{"compound": "GeNiTi half-Heusler", "method": "HSE06 hybrid DFT", "computed band gap Eg [eV]": 0.86}
{"compound": "O6SnTa2 (110)", "space_group": "C2/m", "system": "film 14.1 angstroms in thickness", "method": "HISS+SOC", "remark": "doubtful: the cells may differ in a second way, such as a distortion that only some of them made, so their differences needn't come from the stated change", "computed band gap Eg [eV]": 3.99}